DFT results

[HSE06+rVV10 on r²SCAN+rVV10 geometries] one rhodium atom on an unsupported 1T-phase SnS2 monolayer with one sulfur vacancy on the upper side (remark: not checked against measurements): barrier to pass through the sheet from its deepest site = 2.22 eV
[RPBE-D3//r²SCAN+rVV10] WCl5 adsorbed on amorphous SiO2 with 4.1 OH per nm², coverage 0.69 per nm², intact (remark: the same calculation in r2SCAN+rVV10 missed its lab check; one small patch, and a learned potential made the glass; the surface is metastable, as it has a lower form): adsorption energy (negative if bound) = -0.92 eV
[optB88-vdW//rev-vdW-DF2] the reaction AlH2(CH2CHCH2)* → AlH(CH2CHCH2)* + H* on Al/Rh-terminated RhAl(110) (remark: the same calculation in rev-vdW-DF2 missed its lab check): activation barrier from the adsorbed reactant = 0.02 eV, energy of the transition state relative to the gas-phase reactant = -3.06 eV
[scalar-relativistic CCSD(T)] Na–Tl pair (neutral atoms, isolated), most stable electronic state found, E = 0 for the dissociated atoms (remark: not checked against measurements; lacks spin-orbit coupling, which matters here): interaction energy (1.5 Å apart) = 15.40 eV, interaction energy (1.6 Å apart) = 10.70 eV, interaction energy (1.8 Å apart) = 5.331 eV, interaction energy (2 Å apart) = 2.552 eV, interaction energy (2.2 Å apart) = 1.081 eV, interaction energy (2.4 Å apart) = 0.253 eV
[r²SCAN+rVV10] O-deficient, Gd-doped monoclinic Hf0.5Zr0.5O2 (P21/c), 12.5% of cation sites holding Gd and 3.12% of O sites empty for charge neutrality, 0 GPa, Hf14Zr14Gd4O62 quasirandom supercell, single configuration: effective coordination number of O = 3.4, mean bond length of O = 2.142 Å
[one-shot HSE06 on r²SCAN+rVV10 orbitals and geometries] freestanding HfO2 membrane with (101) faces and 5 cation layers, derived from the tetragonal P42/nmc polymorph, indexed in a 3.6 × 3.6 × 5.2 Å basis, double-sided HCl adsorption, 3 per side per 45 Å² cell (remark: not checked against measurements): energy of the crystal that it was cut from relative to the bulk monoclinic (P21/c) phase = 155.5 meV per cation
[PBE0-D3(BJ)] gaseous MoEt4: energy of the broken-symmetry singlet relative to the triplet = 42.9 kJ/mol
[HSE06 + transition-state theory with a kT/h prefactor] O vacancy near the a-Al2O3/c-In2O3(001) (bixbyite) interface, 0.1 Å into the bixbyite In2O3 from interface 2, total charge 0, reaction: the O vacancy + H2 → 2 H on its cations (remark: one path at one site in one model; may include a change elsewhere in the stack; more than one step, with one saddle converged; not checked against measurements): log10 of the zero-point-corrected forward rate per second (at 125 °C) = 0.2, log10 of the zero-point-corrected forward rate per second (at 400 °C) = 5.6, log10 of the zero-point-corrected reverse rate per second (at 125 °C) = -7.6, log10 of the zero-point-corrected reverse rate per second (at 400 °C) = 1.0
[r²SCAN] alpha-AlF3 in R-3c, Ge on Al's site: Bader charge of the Ge atom (defect charge +1) = 2.88 e, Bader charge of the Ge atom (defect charge -1) = 1.64 e
[r²SCAN+rVV10] XeF2 adsorbed on Ir(111), with a quarter layer of O in fcc hollows (2×2), coverage 0.98 per nm², intact (remark: at best metastable, as a reacted form is lower in r2SCAN+rVV10): shortest bond from adsorbate Xe to surface Ir = 3.36 Å, largest change in Xe-F bond length on adsorption = 0.012 Å
[r²SCAN] Σ21 (4-21)[11-2] symmetric tilt grain boundary in L12 Al3Sc: shortest Al-Al distance = 2.57 Å, shortest Al-Sc distance = 2.75 Å, shortest Sc-Sc distance = 3.11 Å
[rev-vdW-DF2//r²SCAN+rVV10] clean TiN (100) facet, reaction Ru(tmm)(CO)3 → Ru(tmm)(CO)2* + CO* (Ru(tmm)(CO)3 = tricarbonyl(trimethylenemethane)ruthenium) at a full inhibitor layer of aniline (bound by aniline → C6H6N* + ½ H2; 4.5 per nm²), lateral cell area: 1.78 nm² (remark: not checked against measurements; from a constrained structure, not a true saddle; its electronic state is in doubt; the inhibitors move aside, over an unknown barrier): transition-state energy (relative to the separated reactants) = 4.65 eV, activation barrier (from the adsorbed state) = 5.00 eV, shift of the transition-state energy by the inhibitor (inhibited less uninhibited surface, each at its best site) = 4.95 eV
[harmonic transition-state theory on rev-vdW-DF2] elementary step *NiCl2 + *Al → *AlCl + *NiCl on the Al–Ni-terminated (110) surface of NiAl (remark: this method missed its lab check on barriers; a lower minimum lies just before the saddle): log10 of the forward rate constant in s⁻¹ (200 °C, per site at unit coverages) = 11.6, log10 of the forward rate constant in s⁻¹ (300 °C, per site at unit coverages) = 11.8, log10 of the forward rate constant in s⁻¹ (400 °C, per site at unit coverages) = 11.9
[RPBE//rev-vdW-DF2] CNH2 adsorbed on N-terminated ε-TaN(10-11) (remark: the same calculation in rev-vdW-DF2 missed its lab check): formation energy (against CH4(g), NH3(g) and H2(g)) = 1.15 eV
[PBEsol + defect scattering theory] niobium metal in Im-3m, Pt_Nb defect: residual resistivity in the dilute limit = 2.38 μΩ cm per at.%
[B2GP-PLYP-D3(BJ)//ωB97X-D3(BJ)] gaseous VOBr2⁻, triplet, anion of: dibromooxovanadium (remark: the singlet is spin-contaminated, so the true gap is probably about twice this): electronic energy of the singlet relative to the triplet = 0.35 eV
[one-shot HSE06 on r²SCAN+rVV10 orbitals and geometries] a free-standing (100) film of 10 cation layers cut from rutile (P42/mnm) TiO2, bare (remark: not checked against measurements): surface energy (mean of both faces) = 0.76 J/m2
[CCSD(T)//ωB97X-D3(BJ)] the gas-phase silylation Al(CH3)2Cl + SiH4 → Al(SiH3)(CH3)Cl + CH4 (remark: not checked against measurements): reaction enthalpy at 298 K = 0.8 kJ/mol
[rev-vdW-DF2 with HSE06 band edges] rhombohedral antimony(III) telluride in R-3m, Na_i defect, Δμ_i = 0 for all elements, relative to the elemental phases (remark: an unsure finite-size correction; a lower state may be missing; not checked against measurements): formation energy with Fermi level in mid gap = -0.61 eV, most stable charge with Fermi level in mid gap = 1 e
[scalar-relativistic r²SCAN] an isolated pair of neutral He and Hf atoms, lowest electronic state found, head-on collision, by centre-of-mass energy (remark: not checked against measurements): distance of closest approach (at 300 eV) = 0.4674 Å, distance of closest approach (at 1000 eV) = 0.295 Å, distance of closest approach (at 3000 eV) = 0.1817 Å
[HSE06+rVV10 on r²SCAN+rVV10 geometries] one K atom on free-standing pristine monolayer 1T-PtS2, where it lands, in a periodic sheet of 48 atoms (remark: the spin state depends on the k-mesh): highest filled level relative to the vacuum (on the atom's side) = -3.66 eV, lowest empty level relative to the vacuum (on the atom's side) = -3.02 eV
[CCSD(T)//ωB97X-D3(BJ)] dissociative ionization of gaseous ReCl2 into ReCl + Cl⁺ + 2 e⁻ by electron impact (remark: not checked against measurements; a ground state's spin is unsure): thermochemical threshold energy at 0 K = 17.32 eV
[ωB97M-V/SMD//B3LYP-D4] first intermediate in the aqueous cleavage of the Si-N bond of SiF2-NH in the ring SiF2NH(SiH2NH)2 (a cluster model of silicon nitride) by acid hydrolysis with H3O⁺, 3 further explicit waters, etchant at 1 mol/L, associative path; at this point: adduct: Si-N Wiberg bond order (bond to the leaving group) = 0.72, intrinsic atomic orbital charge on the central Si = 1.90 e, intrinsic atomic orbital charge on the leaving N = -1.18 e, Si-O Wiberg bond order (new bond) = 0.58
[r²SCAN + T-matrix and Boltzmann transport] silicon, W_Si defect, neutral defect with 2 unpaired electrons, concentration 1 × 10²⁰ cm⁻³ (remark: this method missed its lab check; leaves out scattering by the defect's spin or reorientation): mean phonon-defect scattering rate from the mass change alone (1 THz) = 1.1 ns⁻¹, mean phonon-defect scattering rate from the mass change alone (1.5 THz) = 9.5 ns⁻¹, mean phonon-defect scattering rate from the mass change alone (2 THz) = 96 ns⁻¹, mean phonon-defect scattering rate from the mass change alone (3 THz) = 180 ns⁻¹, mean phonon-defect scattering rate from the mass change alone (4 THz) = 78 ns⁻¹, mean phonon-defect scattering rate from the mass change alone (6 THz) = 73 ns⁻¹